Calculated properties

Be12Fe (I4/mmm, #139), neutral v_Fe center, 52-atom cell
functional: HSE06
density of states within about 0.4 eV of the Fermi level: 0.138 states/eV per atom

PtTeSe4, neutral v_Se center (next to 1 Pt and 2 Te) in a sheet, 36-atom cell
functional: HSE06
electron affinity: 4.31 eV

Sc2Ni2In, thin film exposing the (100) face, about 7 Å thick (on the ordered crystal's own axes), with Fe for the outermost Ni
functional: GGA-PBEsol
mean distance to the nearest neighbour: 2.538 Å
height between the outermost atoms: 5.801 Å
distance from a replaced site to the nearest atom of the rest of the film: 2.392 Å

NiAs-type IrSb
functional: HSE06
density of states within about 0.4 eV of the Fermi level: 0.370 states/eV per atom

RuIn3, thin film exposing the (100) face, about 10 Å thick, with Al for the outermost In
functional: GGA-PBEsol
calculated band gap: 0.00 eV

OsBiSe(001) surface (P21/c, #14), 12.0 Å film
functional: HSE06
remark: doubtful
work function: 4.61 eV

Sc2MnTeO8 (Cmmm, #65), Se_Te center, 1 in 4
functional: GGA-PBEsol
net spin moment of the cell: 12 μB
largest spin moment on one atom: 2.504 μB

Ti2WNi (P4/mmm, #123), neutral Ni_Ti center, 32-atom cell, from the pure elements
functional: PET-OMat-S (machine-learned potential)
formation energy: 0.83 eV